DFT results

Formula & Symmetry & Case & Theory & N(E) within ~0.2 eV of E$_{F}$ [states/eV per atom] \\
\hline
h-Al$_{2}$Ti & - & - & DFT (PBEsol) & 0.441 \\
WPtSe$_{4}$ & P2/m, monoclinic & - & rev-vdW-DF2 & 0.544 \\
CoPd2NiGe4 & Pm & +1.5% uniaxial strain along [001], other dimensions held & AM05 & 0.318 \\
SnMoSe$_{4}$ & P2/m, monoclinic & - & rev-vdW-DF2 & 0.553 \\